Simulation summary

According to r2SCAN, Co3Ni in I4/mmm, No. 139 has a near-Fermi-level density of states (DOS, window half-width ≈ 0.2 eV) of 0.736 states/eV per atom, an average Fermi velocity of 4.100 10⁵ m/s, a spin polarization near the Fermi level of -64.19 %, a G_VRH of 102.3 GPa, a Young's modulus E in the Hill approximation of 265.2 GPa and an elastic constant C11 of 277.5 GPa.
At the WC level, the (001) surface plane of SrGa2Al in Pnma, No. 62 (17.2-Å-thick slab) shows a near-Fermi-level density of states (DOS, window half-width ≈ 0.2 eV) of 0.329 states/eV per atom.
At the WC level, the (100) surface of RhPt2Zn in I4/mmm (3.8 Å film) shows a near-Fermi-level density of states (DOS, window half-width ≈ 0.2 eV) of 1.293 states/eV per atom and a largest single-site spin moment (m_max) of 0.000 μ_B.
At the r2SCAN level, the (311) surface plane of La2NiGa6 in Fm-3m, No. 225 (10.6-Å-thick slab) shows a near-Fermi-level density of states (DOS, window half-width ≈ 0.2 eV) of 0.372 states/eV per atom.
At the r2SCAN+rVV10 level, Ti4NiGaN2 in P-6m2, No. 187 shows a near-Fermi-level density of states (DOS, window half-width ≈ 0.2 eV) of 0.663 states/eV per atom.
At the BEEF-vdW level, the (100) surface of FePtPdNi in I-4m2 (3.8 Å film) shows a near-Fermi-level density of states (DOS, window half-width ≈ 0.2 eV) of 1.052 states/eV per atom, a spin polarization near the Fermi level of -63.01 % and a largest single-site spin moment (m_max) of 3.183 μ_B.
At the BLYP level, the (100) surface plane of SrCa2Ga2 in P4/mbm, No. 127 (12.3-Å-thick slab) (remark: doubtful) shows a near-Fermi-level density of states (DOS, window half-width ≈ 0.2 eV) of 0.802 states/eV per atom.
At the r2SCAN level, the (10-11) surface plane of TiRh3 in P6_3/mmc, No. 194 (9.5-Å-thick slab) shows a near-Fermi-level density of states (DOS, window half-width ≈ 0.2 eV) of 0.874 states/eV per atom.
According to r2SCAN+SOC, the (110) surface of TaPdZn2 in P4/mmm (8.1 Å film) has a near-Fermi-level density of states (DOS, window half-width ≈ 0.2 eV) of 0.584 states/eV per atom.
At the r2SCAN level, a film with its surfaces parallel to the (110) planes of LaCu2 (with a thickness of about 13 Å) shows a near-Fermi-level density of states (DOS, window half-width ≈ 0.2 eV) of 0.683 states/eV per atom.
According to LDA, the (100) surface plane of HfCoSi in P4/nmm, No. 129 (5.5-Å-thick slab) has a near-Fermi-level density of states (DOS, window half-width ≈ 0.2 eV) of 1.038 states/eV per atom.
At the LDA level, InBi in I4/m, No. 87 shows a near-Fermi-level density of states (DOS, window half-width ≈ 0.2 eV) of 0.507 states/eV per atom.